Compound & Symmetry & System & observed & Theory & Remark & Result \\
\hline
AlCsHgSe$_3$ & P2$_1$/c, no. 14 & temperature: 300 & - & DFT-r2SCAN & - & κ$_L$ along the highest-κ direction at 300 K (r2SCAN, BTE) 0.31 W/m·K; direction-averaged phonon thermal conductivity of the isotopically pure crystal at 300 K from the Boltzmann transport equation with r2SCAN 0.20 W/m·K; τ$_{4ph}$⁻¹/τ$_{tot}$⁻¹ for heat-carrying modes (r2SCAN-BTE, T = 300 K) 24.0 %; phonon MFP at 50% of cumulative κ$_L$ at 300 K from the Boltzmann transport equation with r2SCAN 1.5 nm; κ$_L$ along a at 300 K (BTE, r2SCAN) 0.31 W/m·K; κ$_{lat}$,b (300 K, BTE, r2SCAN) 0.14 W/m·K \\
AsLaNiO$_6$ & P$\bar{6}$c2, no. 188 & - & - & DFT-r2SCAN & - & κ$_L$ along the highest-κ direction at 300 K (r2SCAN, BTE) 15.92 W/m·K; κ$_{lat}$/α$_{linear}$ (r2SCAN, 300 K) 3.47 MW/m \\
behierite (BO$_4$Ta) & - & temperature: 300, grain: 20 & - & DFT-r2SCAN & - & κ$_L$ along the highest-κ direction at 300 K (r2SCAN, BTE) 52.03 W/m·K; direction-averaged phonon thermal conductivity of the isotopically pure crystal at 300 K from the Boltzmann transport equation with r2SCAN 46.25 W/m·K; τ$_{4ph}$⁻¹/τ$_{tot}$⁻¹ for heat-carrying modes (r2SCAN-BTE, T = 300 K) 2.3 %; phonon MFP at 50% of cumulative κ$_L$ at 300 K from the Boltzmann transport equation with r2SCAN 191.5 nm; κ$_L$ along a at 300 K (BTE, r2SCAN) 43.12 W/m·K; κ$_{lat}$,b (300 K, BTE, r2SCAN) 43.12 W/m·K \\
MgAg2SiTe4 & Pc, No. 7 & - & - & DFT-r2SCAN & - & κ$_L$ along the highest-κ direction at 300 K (r2SCAN, BTE) 0.88 W/m·K \\
ordered Cs$_{1.5}$Rb$_{0.5}$PbGe & C2, no. 5 & - & - & r²SCAN+rVV10 & - & κ$_L$ along the highest-κ direction at 300 K (r2SCAN, BTE) 0.22 W/m·K \\
MgAs2O6 & P-31m & temperature: 300 & - & DFT-r2SCAN & - & κ$_L$ along the highest-κ direction at 300 K (r2SCAN, BTE) 24.90 W/m·K; direction-averaged phonon thermal conductivity of the isotopically pure crystal at 300 K from the Boltzmann transport equation with r2SCAN 19.91 W/m·K; τ$_{4ph}$⁻¹/τ$_{tot}$⁻¹ for heat-carrying modes (r2SCAN-BTE, T = 300 K) 3.7 %; phonon MFP at 50% of cumulative κ$_L$ at 300 K from the Boltzmann transport equation with r2SCAN 44.6 nm; κ$_L$ along a at 300 K (BTE, r2SCAN) 24.90 W/m·K; κ$_{lat}$,b (300 K, BTE, r2SCAN) 24.90 W/m·K \\
GaNOZn & P3m1, no. 156 & temperature: 300 & - & DFT-r2SCAN & - & κ$_L$ along the highest-κ direction at 300 K (r2SCAN, BTE) 74.69 W/m·K; direction-averaged phonon thermal conductivity of the isotopically pure crystal at 300 K from the Boltzmann transport equation with r2SCAN 75.97 W/m·K; τ$_{4ph}$⁻¹/τ$_{tot}$⁻¹ for heat-carrying modes (r2SCAN-BTE, T = 300 K) 7.0 %; phonon MFP at 50% of cumulative κ$_L$ at 300 K from the Boltzmann transport equation with r2SCAN 375.0 nm; κ$_L$ along a at 300 K (BTE, r2SCAN) 74.69 W/m·K; κ$_{lat}$,b (300 K, BTE, r2SCAN) 74.69 W/m·K \\
wurtzite SZn & - & temperature: 300 & SZn (wurtzite, P63mc): thermal conductivity 27 W/(m K) (in the basal plane) & r²SCAN+rVV10 & - & κ$_L$ along the highest-κ direction at 300 K (r2SCAN, BTE) 39.31 W/m·K; direction-averaged phonon thermal conductivity of the isotopically pure crystal at 300 K from the Boltzmann transport equation with r2SCAN 42.95 W/m·K; τ$_{4ph}$⁻¹/τ$_{tot}$⁻¹ for heat-carrying modes (r2SCAN-BTE, T = 300 K) 22.6 %; phonon MFP at 50% of cumulative κ$_L$ at 300 K from the Boltzmann transport equation with r2SCAN 368.1 nm; κ$_L$ along a at 300 K (BTE, r2SCAN) 38.32 W/m·K; κ$_{lat}$,b (300 K, BTE, r2SCAN) 38.32 W/m·K \\
PaBeCSb & P4/nmm & temperature: 300 & - & DFT-r2SCAN & - & κ$_L$ along the highest-κ direction at 300 K (r2SCAN, BTE) 12.90 W/m·K; direction-averaged phonon thermal conductivity of the isotopically pure crystal at 300 K from the Boltzmann transport equation with r2SCAN 9.18 W/m·K; τ$_{4ph}$⁻¹/τ$_{tot}$⁻¹ for heat-carrying modes (r2SCAN-BTE, T = 300 K) 12.7 %; phonon MFP at 50% of cumulative κ$_L$ at 300 K from the Boltzmann transport equation with r2SCAN 24.5 nm; κ$_L$ along a at 300 K (BTE, r2SCAN) 12.90 W/m·K; κ$_{lat}$,b (300 K, BTE, r2SCAN) 12.90 W/m·K \\
As$_4$CdGa$_2$Sn & I$\bar{4}$, no. 82 & temperature: 300 & - & r²SCAN+rVV10 & - & κ$_L$ along the highest-κ direction at 300 K (r2SCAN, BTE) 12.36 W/m·K; direction-averaged phonon thermal conductivity of the isotopically pure crystal at 300 K from the Boltzmann transport equation with r2SCAN 12.07 W/m·K; τ$_{4ph}$⁻¹/τ$_{tot}$⁻¹ for heat-carrying modes (r2SCAN-BTE, T = 300 K) 11.9 %; phonon MFP at 50% of cumulative κ$_L$ at 300 K from the Boltzmann transport equation with r2SCAN 279.2 nm; κ$_L$ along a at 300 K (BTE, r2SCAN) 12.36 W/m·K; κ$_{lat}$,b (300 K, BTE, r2SCAN) 12.36 W/m·K \\
ordered Ge$_{1.5}$Si$_{0.5}$Te$_3$ & R3, no. 146 & temperature: 300 & - & r²SCAN+rVV10 & - & κ$_L$ along the highest-κ direction at 300 K (r2SCAN, BTE) 0.71 W/m·K; direction-averaged phonon thermal conductivity of the isotopically pure crystal at 300 K from the Boltzmann transport equation with r2SCAN 0.60 W/m·K; τ$_{4ph}$⁻¹/τ$_{tot}$⁻¹ for heat-carrying modes (r2SCAN-BTE, T = 300 K) 20.7 %; phonon MFP at 50% of cumulative κ$_L$ at 300 K from the Boltzmann transport equation with r2SCAN 9.1 nm; κ$_L$ along a at 300 K (BTE, r2SCAN) 0.71 W/m·K; κ$_{lat}$,b (300 K, BTE, r2SCAN) 0.71 W/m·K \\
Al$_6$Ni$_5$O$_{14}$ & C2/m, no. 12 & temperature: 300 & - & DFT-r2SCAN & without scattering by spins & κ$_L$ along the highest-κ direction at 300 K (r2SCAN, BTE) 21.82 W/m·K; direction-averaged phonon thermal conductivity of the isotopically pure crystal at 300 K from the Boltzmann transport equation with r2SCAN 15.20 W/m·K; κ$_L$ along a at 300 K (BTE, r2SCAN) 13.10 W/m·K; κ$_{lat}$,b (300 K, BTE, r2SCAN) 21.82 W/m·K; c-axis lattice thermal conductivity at 300 K from the Boltzmann transport equation with r2SCAN 9.68 W/m·K \\
chalcopyrite BeSiN2 & I-42d & temperature: 300 & - & DFT-r2SCAN & - & κ$_L$ along the highest-κ direction at 300 K (r2SCAN, BTE) 204.78 W/m·K; direction-averaged phonon thermal conductivity of the isotopically pure crystal at 300 K from the Boltzmann transport equation with r2SCAN 187.28 W/m·K; τ$_{4ph}$⁻¹/τ$_{tot}$⁻¹ for heat-carrying modes (r2SCAN-BTE, T = 300 K) 2.1 %; phonon MFP at 50% of cumulative κ$_L$ at 300 K from the Boltzmann transport equation with r2SCAN 178.5 nm; κ$_L$ along a at 300 K (BTE, r2SCAN) 166.44 W/m·K; κ$_{lat}$,b (300 K, BTE, r2SCAN) 166.44 W/m·K \\
cubic BaF$_2$ & - & temperature: 300 & thermal conductivity 0.109 W/(cm K), or 10.9 W/(m K) (single crystal, 305 K) & DFT-r2SCAN & - & κ$_L$ along the highest-κ direction at 300 K (r2SCAN, BTE) 7.98 W/m·K; direction-averaged phonon thermal conductivity of the isotopically pure crystal at 300 K from the Boltzmann transport equation with r2SCAN 8.00 W/m·K; τ$_{4ph}$⁻¹/τ$_{tot}$⁻¹ for heat-carrying modes (r2SCAN-BTE, T = 300 K) 8.4 %; phonon MFP at 50% of cumulative κ$_L$ at 300 K from the Boltzmann transport equation with r2SCAN 49.5 nm; κ$_L$ along a at 300 K (BTE, r2SCAN) 7.98 W/m·K; κ$_{lat}$,b (300 K, BTE, r2SCAN) 7.98 W/m·K \\
Ca$_2$O$_9$PbZr$_3$ & Pnma, no. 62 & temperature: 300 & - & DFT-r2SCAN & - & κ$_L$ along the highest-κ direction at 300 K (r2SCAN, BTE) 2.03 W/m·K; direction-averaged phonon thermal conductivity of the isotopically pure crystal at 300 K from the Boltzmann transport equation with r2SCAN 1.91 W/m·K; τ$_{4ph}$⁻¹/τ$_{tot}$⁻¹ for heat-carrying modes (r2SCAN-BTE, T = 300 K) 16.0 %; phonon MFP at 50% of cumulative κ$_L$ at 300 K from the Boltzmann transport equation with r2SCAN 15.7 nm; κ$_L$ along a at 300 K (BTE, r2SCAN) 2.03 W/m·K; κ$_{lat}$,b (300 K, BTE, r2SCAN) 1.68 W/m·K \\
NaCoGe2O6 & Cm & temperature: 300 & - & DFT-r2SCAN & - & κ$_L$ along the highest-κ direction at 300 K (r2SCAN, BTE) 17.23 W/m·K; direction-averaged phonon thermal conductivity of the isotopically pure crystal at 300 K from the Boltzmann transport equation with r2SCAN 11.51 W/m·K; τ$_{4ph}$⁻¹/τ$_{tot}$⁻¹ for heat-carrying modes (r2SCAN-BTE, T = 300 K) 12.4 %; phonon MFP at 50% of cumulative κ$_L$ at 300 K from the Boltzmann transport equation with r2SCAN 23.2 nm; κ$_L$ along a at 300 K (BTE, r2SCAN) 17.22 W/m·K; κ$_{lat}$,b (300 K, BTE, r2SCAN) 15.41 W/m·K \\